First-principles data

- w-aluminum nitride, defect pair of Hf substituting for Al and a vacancy on the N sublattice, charge -1, spin 1/2, about C1 symmetry, nucleus: Al with 3 N at 1.93 to 1.95 Å, 2.83 Å from the atom with the most spin: DD-PBE0 on HSE06 geometries (remark: the isotropic part lacks core polarization) isotropic component of the aluminum-27 hyperfine interaction 243 MHz, axial part b of the aluminum-27 hyperfine interaction (A∥ = A_iso + 2b) 16.4 MHz